Simulation summary

compound  system  method  remark  result
H loss from adsorbed SiH4 to give SiH3* and H* on the Ni/Si termination of NiSi(111) in the presence of preadsorbed Si (2.6 atoms nm⁻²)  lateral cell area: 1.16 nm²  RPBE//rev-vdW-DF2  -  reverse barrier height, E_b,rev, from products at infinite separation on the surface 1.23 eV; transition-state energy relative to the gas-phase reactant 0.63 eV
YF3 (010)  reaction Y* + 3 F* + 2 H2(g) → Y vacancy + YH2F(g) + 2 HF(g) at a top Y atom (originally bonded to 8 F), A = 1.66 nm² per surface cell  ωB97M-V//r2SCAN+rVV10  r2SCAN+rVV10 missed its lab check on which materials etch  energy change of the overall reaction per etched atom 11.32 eV
*RuO3 → *RuO2 + *O on Ru(0001) predosed with oxygen to 9.8 atoms nm⁻²  lateral cell area: 1.02 nm²  r2SCAN+rVV10//rev-vdW-DF2  the same calculation in rev-vdW-DF2 missed its lab check on clean surfaces' barriers; any barrier to entering the layer is left out  transition-state energy relative to the gas-phase reactant -3.47 eV
gas-phase reaction Hf(MeCp)2(CH3)2 + HOSiH2OSiH2OH → Hf(OSiH2OSiH2OH)(MeCp)(CH3)2 + MeCpH  path: direct proton transfer from the second OH; second reactant: a molecular model of a pair of neighbouring silanols; surface modeled: silica; MeCpH: 1-methylcyclopentadiene  ωB97X-D3(BJ)  -  relative entropy ΔS of the singlet TS in step 2 of 2 at 298 K and 1 bar (separated reactants as zero) -183.8 J/(mol K); zero-point vibrational energy (ZPVE) of the transition state relative to the separated reactants for singlet step 2 of 2 -7.5 kJ/mol
pristine TiN(100)  ordered monolayer of the amine C6H7N (R-NH2 → RNH2*, R = phenyl), coverage 4.48 molecules nm⁻², 2 per surface cell  rev-vdW-DF2  this kind of calculation missed its lab check; such changes were mostly too negative  work function difference (coated minus uncoated) -0.98 eV
bare W(110) surface  reaction Ru(acac)2(CO)2 → Ru(acac)(CO)2* + acac* (Ru(acac)2(CO)2 = bis(acetylacetonato)dicarbonylruthenium), slab cell with a surface area of 1.48 nm²  rev-vdW-DF2//r2SCAN+rVV10  not checked against measurements  reaction energy to the adsorbed products, relative to the separated reactants -5.26 eV
H-covered Si0.5Ge0.5(001)-2×1, strained to the lattice of Si (−2.0%)  reaction Ge2H6(g) + H* → GeH3* + GeH4(g) (exchange with a surface group; the molecule's Ge atom gives one of its own H atoms to the leaving group, and takes the surface's) at a surface Si atom, 2.36 nm² cell  rev-vdW-DF2//r2SCAN+rVV10  not checked against measurements; one random arrangement of the alloy  E_ads before reaction (negative = bound) -0.34 eV; E(separated products) − E(separated reactants) -0.17 eV; energy of the adsorbed products relative to the separated reactants, before desorption -0.31 eV; desorption energy of the gas-phase product 0.14 eV
β-Si3N4  Mn_{i}  HSE  a lower state may be missing; this method missed its lab check on levels  zero-phonon line for electron capture in charge state +2 2.97 eV; Franck–Condon relaxation energy on electron trapping by the +2 charge state 0.56 eV; average phonon energy ⟨ħω⟩ for electron trapping at a defect of charge +2 90 meV; lower limit on the Huang–Rhys factor for electron capture by a center of charge +2 6.3; classical barrier for nonradiative electron capture in the +2 charge state 2.57 eV; emission maximum assuming radiative electron capture by a center of charge +2 2.40 eV
bare Ru(0001) versus amorphous HfO2 with 6.7 OH per nm²  initial uptake of (cyclopentadienyl)trimethoxohafnium after the inhibitor bis(dimethylamino)dimethylsilane (100 Pa; a full layer wherever it stays), precursor at 10 Pa  transition-state theory on rev-vdW-DF2//r2SCAN+rVV10 (no better than guessing on published processes)  this method missed its lab check on sticking probabilities; first steps on ideal surfaces, not a film's selectivity; one patch of a glass that a learned potential made; this approach missed its lab check on selectivity; uptake on HfO2 is rough; uptake on Ru(0001) may be too high  decadic logarithm of the uptake rate ratio r(Ru(0001))/r(HfO2) at 150 °C -0.8; decadic logarithm of the uptake rate ratio r(Ru(0001))/r(HfO2) at 250 °C -0.4; decadic logarithm of the uptake rate ratio r(Ru(0001))/r(HfO2) at 350 °C -0.1
amorphous SiBCN with 8 at.% H (Si28B24N54C8H10 model)  reaction B-N + HF → B-F + H-N of one molecule with one B-N bond, at one 1.51 Å bond picked as typical, with the attacked B bonded to 2 N and 1 C, and the leaving N to 1 B and 2 Si at angles of 124° and 140° to the bond, in the product  r2SCAN+rVV10  the glass is a bond-switching model; the attacked bond doesn't fully break  Bader atomic charge Q of the attacked boron centre 2.25 e; Bader charge q(N) of the leaving atom -1.87 e; Bader charge of the fluorine from the molecule -0.88 e; Bader charge on the transferred H atom 0.39 e
barium-doped HfO2, monoclinic P21/c polymorph, 3.12% cation-site substitution, 1.56% of O sites vacant as compensation  polar-phase (001) in-plane lattice, ε_∥ = -3%, this phase in its lowest-energy epitaxial orientation, single quasirandom Hf31BaO63 supercell  LDA  not checked against measurements  shortest cell edge in the pseudocubic setting 4.829 Å; pseudocubic lattice parameter b_pc, with a_pc ≤ b_pc ≤ c_pc 5.046 Å; largest pseudocubic lattice parameter 5.343 Å
Wulff shape of antipolar orthorhombic (Pbca) Hf0.5Zr0.5O2  long axis a, bare, built from the faces (001), (010), (011), (100), (201), (210), (211)  r2SCAN+rVV10  not checked against measurements  area share of the (210) faces 0.0 %
amorphous hydrogenated silicon with 10 at.% hydrogen content (simulated as H12Si108)  reaction Si-Si + NH3 → Si-NH2 + H-Si of one molecule with one Si-Si bond, at one 2.37 Å bond picked as typical, with the attacked Si bonded to 4 Si, and the leaving Si to 4 Si at angles of 90°, 96° and 116° to the bond, in the product  r2SCAN+rVV10  a learned potential made the glass; other bonds change too  distance d between the Si at the site of attack and the leaving Si 3.38 Å; internuclear distance r between the attacked silicon and the nitrogen of the attacking molecule 1.81 Å; separation between the incoming molecule's N and the transferred H 3.50 Å; Si(leaving)–H(transferred) distance 1.55 Å
amorphous form of InGaZnO4  O atom (bonded to 2 Ga and 1 Zn; to 1 In, 2 Ga and 1 Zn without the defect; 3.25 Å from the defect) at an O vacancy holding two H (charge +2; as one H on metal and a hydroxyl; the missing O was bonded to 2 Ga and 1 Zn; nearest metals Ga at 1.8 Å, Ga at 1.9 Å, Zn at 2.5 Å, Zn at 3.9 Å and Ga at 3.9 Å)  HSE06 on r2SCAN geometries  such values missed their lab check; a learned potential made the glass  ¹⁷O quadrupole coupling C_Q (eQV_zz/h) 3.84 MHz
GaN (gallium nitride)  Ru_{i}, total spin moment of 0 μB in the +2 charge state and 1 μB in the +1 charge state  DD-r2SCAN + one-dimensional multiphonon theory with HSE06 coupling  one charge is never the lowest (negative U); from an extrapolated curve; other routes probably dominate; such values missed their lab check badly, and real capture can be far faster  direct NMP electron capture cross section, 300 K, charge state +2 3.1e-14 cm²
orthorhombic Hf0.5Zr0.5O2(100) on amorphous SiO2  Hf atom (bonded to 7 O at 2.09 to 2.21 Å and 1 H at 2.46 Å; bonded to the added H; 4.0 Å into the orthorhombic Hf0.5Zr0.5O2 from the interface) at interstitial H (charge -1; 3.4 Å into the orthorhombic Hf0.5Zr0.5O2 from the interface) in a stack  r2SCAN ΔSCF on HSE06 geometries  atoms' shifts narrowly missed their lab check; one small model of the interface; the alloy is an ordered stand-in; the frozen core made Hf's shifts 21% too large in test molecules  core-level Hf 4f binding-energy shift (relative to the mean line inside the orthorhombic Hf0.5Zr0.5O2 without the defect) -0.24 eV
2×1-reconstructed Si(100) slab with both atoms of every dimer singly H-terminated  Cl atom (bonded to Nb; Cl-Nb 2.26 Å) of intact adsorbed NbCl5, at a coverage of 0.85/nm²  r2SCAN on r2SCAN+rVV10 geometries  -  Cl Bader charge (ground state) -0.44 e
amorphous indium zinc oxide with an atomic In:Zn ratio of 1:3  In atom (bonded to 5 O; 3.42 Å from the defect) at interstitial H (charge -1; as H on metal; nearest metals Zn at 1.6 Å, Zn at 1.8 Å, Zn at 1.8 Å, Zn at 2.5 Å and Zn at 3.3 Å)  r²SCAN  such values missed their lab check, which had only other elements; a learned potential made the glass; usually not the lowest form at this charge; the sign means little, as η is near 1  QCC C_Q for In-115 -255 MHz; EFG tensor asymmetry 0.97
a free-standing (001) film of 8 cation layers cut from monoclinic (P21/c) HfO2  in-plane lattice relaxed, with areas as cut, bare  r2SCAN+rVV10  not checked against measurements  vertical distance from cation layer 1 to cation layer 2, counted from the surface and averaged over the upper and lower faces 2.614 Å; vertical distance from cation layer 2 to cation layer 3, counted from the surface and averaged over the upper and lower faces 2.675 Å; vertical distance from cation layer 3 to cation layer 4, counted from the surface and averaged over the upper and lower faces 2.619 Å; vertical distance from cation layer 4 to cation layer 5, counted from the surface and averaged over the upper and lower faces 2.659 Å
non-crystalline Ta2O5 with 4.7 surface OH groups per square nanometer  reaction Ru(tmm)(CO)3 → Ru(tmm)(CO)2* + CO (Ru(tmm)(CO)3 = tricarbonyl(trimethylenemethane)ruthenium) at a full inhibitor layer of (dimethylamino)trimethylsilane (bound by SiMe3(NMe2) + H* → SiC3H9* + C2H7N; 3.9 per nm²), slab cell with a surface area of 1.27 nm²  ωB97M-V//r2SCAN+rVV10  not checked against measurements; from a constrained structure, not a true saddle; one patch of a glass that a learned potential made; the slab has a lower form  E_TS − E(separated reactants) 5.10 eV; E_a from the adsorbed state 5.72 eV; transition-state energy difference between the inhibited and uninhibited surfaces (inhibited − uninhibited, each at its best site) 4.46 eV
amorphous In-Ga-Zn-O (In:Ga:Zn = 1:3:6)  O atom (bonded to 1 Ga and 2 Zn; 3.05 Å from the defect) at an O vacancy (charge +2; the missing O was bonded to 1 Ga and 2 Zn; nearest metals Zn at 1.9 Å, Ga at 2.4 Å, Zn at 2.5 Å, Ga at 2.8 Å and Zn at 3.6 Å)  LAK on r2SCAN geometries  such values missed their lab check; a learned potential made the glass  ¹⁷O quadrupole coupling C_Q (eQV_zz/h) -5.57 MHz
gas-phase reaction Ti(NMe2)4(CO) → Ti(NMe2)4 + CO  -  PBE0-D3(BJ)  a ligand is only loosely held  reactant Ti-C distance to the leaving group 3.462 Å; total Wiberg-Mayer bond order to the leaving ligand 0.03; sum of Bader atomic charges over the leaving ligand in the reactant -0.03 e; D_e to unrelaxed fragments 19 kJ/mol
trisilylamine adsorbed on Mo(110), with half a layer of O in threefold hollows (2×1)  0.89 intact molecules per nm²  vdW-DF2  not checked against measurements; at best metastable, as a reacted form is lower in r2SCAN+rVV10  adsorbate binding energy E_b (more negative = stronger binding) -0.68 eV
α-AlF3(11-20)  reaction Al* + 3 F* + Al(CH3)3(g) → Al vacancy + AlF2(CH3)(g) + AlF(CH3)2(g) at a top Al atom (originally bonded to 5 F), 1.39 nm² cell  HSE06-D3(BJ)//r2SCAN+rVV10  r2SCAN+rVV10 missed its lab check on which materials etch  energy change of the overall reaction per etched atom 3.50 eV
wurtzite CoO(0001) with 5.7 bridging OH per nm² (a model of cobalt's native oxide)  reaction Ru(EtCp)2 → C14H17Ru* + H* (by C-H scission; Ru(EtCp)2 = bis(ethylcyclopentadienyl)ruthenium) at a full inhibitor layer of aniline (bound by aniline + OH* → C6H6N* + H2O; 3.6 per nm²), 1.40 nm² cell, gas at 10 Pa  transition-state theory on rev-vdW-DF2//r2SCAN+rVV10  not checked against measurements; an unconfirmed saddle; this method nearly closes the oxide's gap; with estimated vibrations  Arrhenius activation energy of the reaction from the adsorbed state at 250 °C 1.54 eV; base-10 logarithm of the unimolecular rate constant from the adsorbed state in s⁻¹ at 250 °C -1.6; log10 of forward reaction events per site per second at 250 °C, disregarding the reverse reaction -10.9
gas-phase reaction In(NH2)(NMe2)2 → In(NH2)(NMe2) + NMe2  -  a collision-limit estimate on PBE0-D3(BJ)  not checked against measurements  log10(k∞,max/s⁻¹) at 200 °C -4.5; log10(k∞,max/s⁻¹) at 300 °C -0.4; log10(k∞,max/s⁻¹) at 400 °C 2.6
dried a-SiO2 with strained, exposed Si atoms and 1.4 free OH groups per nm²  surface O atom (bonded to Si, and to Al of the adsorbate; 0.9 Å below the adsorbate-free surface's top heavy atom) beside reacted AlEt3 (split into C4H10Al (on O) and C2H5 (on Si)), at a coverage of 0.69/nm²  HSE06 ΔSCF on r2SCAN+rVV10 geometries  its lab check passed, but had no case like this; one small patch, and a learned potential made the glass; the surface is metastable, as it has a lower form; other products may be lower  O 1s BE (vs. E_vac of the adsorbate-free surface, one-point calibration to experiment) 536.85 eV; XPS chemical shift of O 1s from the substrate component -1.31 eV
MgCu2-type Al2Ca  r2SCAN-relaxed structure  PBEsol + Boltzmann transport with a constant mean free path  the same calculation in r2SCAN missed its lab check  n_H(295 K) from the magnitude of the mean Hall coefficient 1.99 ×10²² cm⁻³; Hall mobility per nm of mean free path at 295 K 2.75 cm2/V·s
tetragonal GeO2  V_{O}, most stable geometry for each charge state  HSE  not checked against measurements  ε(+2/0) − E_v 2.64 eV; pressure coefficient of ε(+2/0) − E_V -4 meV/GPa; rate of change with pressure of E_C − E_T for the (+2/0) level 57 meV/GPa
ZrO2 (Pca2₁) doped with Ti at 6.25% of the cation sublattice  (001)-oriented film at -1% epitaxial strain, biaxial, one Zr30Ti2O64 special quasirandom structure, uniform switching in which polar layers become spacers and vice versa  LDA  the same calculation in r2SCAN+rVV10 missed its lab check; real films switch at far lower fields  ideal coercive field from the steepest point of the switching energy profile, forward 10.7 MV/cm; intrinsic coercive field from max. dE/dP along the path, backward switching 10.7 MV/cm
α-PdCl2, (110) surface  reaction Pd(NH3)* + 2 Cl* → Pd vacancy + PdCl2(NH3)(g) at a top Pd atom (originally bonded to 4 Cl), A = 1.55 nm² per surface cell  RPBE//r2SCAN+rVV10  not checked against measurements  desorption energy of the volatile etch product 1.52 eV
free-standing graphene with a six-atom hole (one ring) whose 6 rim atoms each carry one H  in a periodic sheet of 72 atoms  r2SCAN+rVV10  -  total magnetic moment μ_tot (spin contribution) 0.00 μ_B; radius of the widest straight channel through the sheet (to the nuclei) 1.81 Å; out-of-plane buckling 0.01 Å; largest displacement of an atom as the defect relaxes 0.12 Å